Calculated properties

According to r²SCAN+rVV10, Re substituting for Mo adjacent to V_Te in free-standing monolayer 2H-MoTe2 has a most stable charge with Fermi level in mid gap of 0.00 e.